1. CdInAsS (space group R3m, #160): r2SCAN+rVV10 shear modulus G 22.8 GPa, Young's modulus (Y) 60.7 GPa, Poisson's ratio (μ) 0.33, ρ_calc 5.20 g/cc, modulus of hydrostatic compression 60.7 GPa, universal anisotropy index A^U 0.98